Computed values

## AlFe2O6Sb (R3, #146)
PET-OMat-S (machine-learned potential) results
compression modulus: 172 GPa

## Al10CoMo (R-3, #148)
MACE-MPA-0 (machine-learned potential) results
compression modulus: 119 GPa

## GaInS6Sc2 (Cm, #8)
SevenNet-l3i5 (machine-learned potential) results
compression modulus: 39 GPa

## Be5Zr (P6/mmm, #191)
vdW-DF-cx results
remark: doubtful: the result may have an error that comes from the set-up or the analysis
compression modulus: 117 GPa

## As2In4PSb (I-42m, #121)
DFT (PBE) results
compression modulus: 47 GPa

## B3P2Sb (Imm2)
PET-MAD-S 1.6 (machine-learned potential) results
compression modulus: 148 GPa

## Hf2NbO8Ti (Cmm2, #35)
SevenNet-l3i5 (machine-learned potential) results
compression modulus: 203 GPa

## Ge2Ru2Th (I4/mmm, #139)
DFT (PBEsol) results
compression modulus: 169 GPa